DFT results

crystal	symmetry	functional	mean spins with what they induce (Re) [μB]
Sc6ReO12	R-3	r2SCAN meta-GGA	1